Computed values

Compound	System	Functional	Ionisation energy [eV]
β-silicon nitride(0001)	7.3 Å thick	DFT-LDA	6.07